Computed values

DFT-PBEsol gives monoclinic YTh3P8 [Pm, monoclinic] (remark: doubtful: the cell and its end members may not have kept one structure) an E_mix (ref. ThP2 and YP2, both Pnma) of 18.85 meV per atom.